Task: estimate the r2SCAN meta-GGA result for Li2CdTe2 (space group P21/m) (at 1.5 GPa).
Answer: longest center-to-vertex distance in the Te coordination polyhedron 3.345 Å and relative volume change -7.266 %

Q: What does r²SCAN+D3(BJ) give for Sb2STe2 (space group #8) (at 6 GPa)?
A: The longest center-to-vertex distance in the Te coordination polyhedron is 3.156 Å and the relative volume change is -14.67 %.